Calculated properties

formula & space group & case & functional & remark & result \\
\hline
α-cristobalite SiO2(101) with 4.9 single silanols per nm² & - & band of the C-N stretch of N bonded to C and Mo (mixed with the skeletal bend at C bonded to three C and N; Mo-N stretch of N bonded to C and Mo; one mode per cell) at the reacting site after the step O-H* + Mo(NtBu)2(NMe2)2 → O-Mo(NtBu)2(NMe2)* + HNMe2, 1.6 nm² cell & GGA-PBEsol & such values missed their lab check in r2SCAN+rVV10; the product may have lower forms & harmonic wavenumber 1258 cm-1 \\
zinc-blende Si$_{0.5}$Ge$_{0.5}$ & - & B$_\text{Ge}$ center, an ordered alloy, charge -1, Td symmetry, local vibrational mode: the highest of 2, 3-fold degenerate & HSE06 at r2SCAN's lattice & - & harmonic wavenumber (64-site cell, one k-point) 615 cm-1 \\
diamond cubic Si & - & O$_\text{i}$–Zn$_\text{Si}$ pair, charge 0, C2v symmetry, local vibrational mode: the only one & PBEsol at r2SCAN's lattice & - & harmonic wavenumber (64-site cell, one k-point) 741 cm-1 \\
monoclinic HfO$_2$ & P2$_1$/c, monoclinic & Cu$_\text{i}$–Si$_\text{Hf}$ pair, charge -1, C1 symmetry, local vibrational mode: the 2nd highest of 2, mainly a stretch of O-Si & r²SCAN & its lab check passed, but had no case like this; may lie within the host's longitudinal optical band & harmonic wavenumber 838 cm-1; harmonic wavenumber (³⁰Si in place of ²⁸Si at the defect's Si) 833 cm-1 \\